Computed values

MACE-MPA-0 (machine-learned potential) predicts that the (001) surface of MgPb6S7 [C2/m] (9.1 Å film) has a surface energy of 0.2 J/m².
r2SCAN predicts that InAl₄P₄As(112̄0) surface [R3m] (7.9 Å thick film) has a surface energy of 0.9 J/m².
r2SCAN+rVV10 gives the (010) face of Ba₂SnGe (barium tin germanide) [Amm2] (5.2 Å thick film) (remark: doubtful: it includes the strain energy of another functional's geometry) a surface energy of 0.7 J/m².
LDA gives the (010) face of La₆BiSe₅ (lanthanum bismuth selenide) [C2/m] (13.0 Å thick film) (remark: doubtful: it includes the strain energy of another functional's geometry) a surface energy of 1.0 J/m².
HSE06 gives chalcopyrite MgSnSb₂(110) surface (6.9 Å thick film) a surface energy of 0.5 J/m².
optPBE-vdW gives intermetallic ZrAgAl(110) surface [I4mm] (10.7 Å thick film) (remark: doubtful: it includes the strain energy of another functional's geometry) a surface energy of 1.5 J/m².
r2SCAN+SOC gives the (010) face of CaAg₂ZnF₈ (calcium silver zinc fluoride) [C2/m] (10.3 Å thick film) (remark: doubtful: it includes the strain energy of another functional's geometry) a surface energy of 0.4 J/m².
r2SCAN predicts that Ag₂GeTe₃(010) surface [Cc] (13.3 Å thick film) has a surface energy of 0.3 J/m².
LDA predicts that intermetallic Au₃Ag₄In₂(001) surface [C2/m] (8.2 Å thick film) (remark: doubtful: it includes the strain energy of another functional's geometry) has a surface energy of 1.5 J/m².
mBEEF predicts that the (010) surface of Ru3Pt2Ag [Cm] (6.8 Å film) (remark: doubtful: it includes the strain energy of another functional's geometry) has a surface energy of 2.2 J/m².
SevenNet-0 (machine-learned potential) gives the (100) face of YZnRhGe₂ (yttrium zinc rhodium germanide) [I4̄m2] (6.0 Å thick film) a surface energy of 0.9 J/m².
PET-OMat-S (machine-learned potential) gives the (001) face of Hf₂Mo₂C₃ (hafnium molybdenum carbide) [C2/m] (15.6 Å thick film) a surface energy of 1.9 J/m².
HISS gives the (110) surface of Sc2MoMn [P4mm] (4.3 Å film) (remark: doubtful: it includes the strain energy of another functional's geometry) a surface energy of 1.9 J/m².
rev-vdW-DF2 gives the (111) face of Ba₂MgH₆ (barium magnesium hydride) [Fm3̄m] (9.2 Å thick film) (remark: doubtful: it includes the strain energy of another functional's geometry) a surface energy of 0.4 J/m².
HSE06 gives the (10-10) surface of MnIr3Al2 [P-3m1] (11.0 Å film) (remark: doubtful: it includes the strain energy of another functional's geometry) a surface energy of 2.8 J/m².
MACE-MPA-0 (machine-learned potential) gives the (110) face of BaCa₃Se₄ (barium calcium selenide) [P4/mmm] (15.3 Å thick film) a surface energy of 0.2 J/m².
vdW-DF3-opt2 predicts that intermetallic Zr₂TaRh(110) surface [P4/mmm] (4.6 Å thick film) (remark: doubtful: it includes the strain energy of another functional's geometry) has a surface energy of 1.9 J/m².
PBEsol predicts that the (101̄1) face of SrOs₂O₆ (strontium osmium oxide) [P3̄1m] (6.8 Å thick film) has a surface energy of 0.8 J/m².
HSE06 predicts that the (101̄0) face of Fe₃Al₂Ge (iron aluminum germanide) [P6₃/mmc] (8.4 Å thick film) (remark: doubtful: it includes the strain energy of another functional's geometry) has a surface energy of 1.5 J/m².
PET-OMAD-S (machine-learned potential) gives intermetallic RhPt₂Sn₄(101̄1) surface [R3̄m] (10.9 Å thick film) a surface energy of 0.9 J/m².
PBEsol gives intermetallic CoNi₂Cu₂(0001) surface [P3̄m1] (10.2 Å thick film) a surface energy of 1.6 J/m².
r2SCAN gives the (112̄0) face of CaAuAs (calcium gold arsenide) [P6₃mc] (4.4 Å thick film) (remark: doubtful) a surface energy of 0.9 J/m².
PBEsol gives the (112̄0) face of Y₂PtTe (yttrium platinum telluride) [R3m] (8.3 Å thick film) a surface energy of 1.1 J/m².
PBEsol predicts that intermetallic Ti₄Nb₃Pt₂(101̄0) surface [P3̄m1] (7.7 Å thick film) has a surface energy of 2.6 J/m².
HSE06 predicts that the (001) face of TlZnCl₃ (thallium zinc chloride) [C2/m] (14.6 Å thick film) has a surface energy of 0.0 J/m².
LDA predicts that intermetallic YIrGa(001) surface [Pnma] (3.8 Å thick film) (remark: doubtful: it includes the strain energy of another functional's geometry) has a surface energy of 1.7 J/m².
HSE06 predicts that intermetallic ZrAuGa(110) surface [Pnma] (3.4 Å thick film) (remark: doubtful: it includes the strain energy of another functional's geometry) has a surface energy of 1.6 J/m².
SevenNet-0 (machine-learned potential) predicts that the (110) face of K₂Pd₃Se₄ (potassium palladium selenide) [Fmmm] (5.5 Å thick film) has a surface energy of 0.4 J/m².
BEEF-vdW gives the (11-20) surface of Ta2Nb2CN [P3m1] (9.3 Å film) (remark: doubtful: it includes the strain energy of another functional's geometry) a surface energy of 3.1 J/m².
r2SCAN+SOC gives the (110) surface of Hf5Ru4Zn [P4/mmm] (9.1 Å film) (remark: doubtful: it includes the strain energy of another functional's geometry) a surface energy of 2.3 J/m².
WC predicts that intermetallic NbW₂Mo(110) surface [F4̄3m] (4.5 Å thick film) (remark: doubtful: it includes the strain energy of another functional's geometry) has a surface energy of 3.2 J/m².
r2SCAN gives the (010) face of Rb₂LiAs (rubidium lithium arsenide) [Cmcm] (8.2 Å thick film) (remark: doubtful: it includes the strain energy of another functional's geometry) a surface energy of 0.4 J/m².